In2ZrC in P6_3/mmc, No. 194 was studied in PET-OMAD-S (machine-learned potential) (remark: doubtful: it relaxed to a cell whose proportions differ from the given one's by over 8%), where its elastic constant C44 equals 52.48 GPa, its Poisson's ratio (Hill average) equals 0.302, its longitudinal speed of sound in a polycrystal equals 4.718 km/s, its transverse speed of sound in a polycrystal equals 2.511 km/s and its elastic Debye temperature equals 316.5 K. Within HSE06, TaFe2Al in P4/mmm, No. 123 is found to have an elastic constant C44 of 152.2 GPa, a Poisson's ratio (Hill average) of 0.210, a longitudinal speed of sound in a polycrystal of 6.493 km/s, a transverse speed of sound in a polycrystal of 3.936 km/s and an elastic Debye temperature of 554.6 K.